Calculated properties

Rh<sub>4</sub>Bi<sub>2</sub>SbAs (Pm, No. 6) was studied in DFT-r2SCAN, where its formation energy equals -0.34 eV/atom.
TmMgIn (P-62m, No. 189) was studied in DFT-PBE, where its formation energy equals -0.36 eV/atom.
SnAsPS (Pmn2<sub>1</sub>, No. 31) was studied in r²SCAN+rVV10, where its formation energy equals -0.21 eV/atom.
RbSc(CO<sub>3</sub>)<sub>2</sub> (R-3m, No. 166) was studied in r²SCAN+rVV10, where its formation energy equals -2.30 eV/atom.
LiYSe<sub>2</sub> (P4/mmm, No. 123) was studied in DFT-r2SCAN, where its formation energy equals -1.88 eV/atom.
SrMn<sub>5</sub>O<sub>6</sub> (C2, No. 5) was studied in r²SCAN+U, where its formation energy equals -2.10 eV/atom.
Within DFT-r2SCAN, La<sub>2</sub>RuP<sub>2</sub> (P4/nmm, No. 129) is found to have a formation energy of -1.39 eV/atom.
Within r²SCANh, InAl<sub>2</sub>P<sub>3</sub> (Cmc2<sub>1</sub>, No. 36) is found to have a formation energy of -0.65 eV/atom.